{"compound": "Co₃NiB₄", "space_group": "Cm", "method": "HSE06 hybrid DFT", "remark": "doubtful: it includes the strain energy of another functional's geometry", "formation energy referenced to the Cmcm phases of CoB and NiB [meV per atom]": 3.258}